Simulation summary

crystal, space group, case, functional, remark, result
Mg₂Cd₃HgS₆, Cm, "sulfur-site bismuth (BiS) (next to 3 Cd and 1 Mg), 1 of 18 replaced", HSE06, -, M_tot per cell 1 μ_B; highest spin magnetic moment among all atomic sites 0.320 μ_B
tugtupite (Na₄BeAlSi₄O₁₂Cl), -, "neutral missing silicon atom (VSi), 46-site supercell", SCAN0, doubtful, calculated largest E_g near the Fermi energy 3.277 eV
Ti₂PtGe₂, P4/mbm, -, PBEsol, -, average volume per atom 15 Å³/atom
C40 chromium disilicide, P6₂22, "silicon-site bromine (BrSi), 1 of 18 replaced", PBEsol, "doubtful: the moment doesn't fit the electron count, so bands are partly filled on this k-mesh", M_tot per cell 1.148 μ_B; highest spin magnetic moment among all atomic sites 0.282 μ_B
aragonite (calcium carbonate), -, "(001) surface plane, d_slab = 15.9 Å", HSE06, -, electron affinity (EA) 0.7 eV
RuIr₅(100) surface, Cmmm, d_slab = 7.6 Å, r2SCAN+SOC, -, density of states within about 0.2 eV of the Fermi energy 1.246 states/eV per atom
Sr5N2Se2, C2/m, "(100) surface, 11.5 Å film", HSE06, -, surface energy σ 0.4 J/m^2
CaPd₄In₂Sn, R3̄m, -, PET-OMat-S (machine-learned potential), -, E_f -0.6 eV/atom
triclinic silver dimolybdate, -, "silver-site magnesium (MgAg) (5-fold site), 1 of 8 replaced", PBEsol, -, energy of substitution -4.3 eV
Zr₃GaN₂, P6₃/mmc, "gallium-site zinc (ZnGa), 1 of 6 replaced", HSE06, -, energy of substitution 1.1 eV
Ti₃AuAl₂, Cmmm, -, PBEsol, -, incompressibility 136 GPa
In₂GaAl₃Sb₆, P1, -, PBEsol, -, calculated largest E_g near the Fermi energy 0.541 eV; calculated highest occupied to lowest unoccupied eigenvalue gap 0.541 eV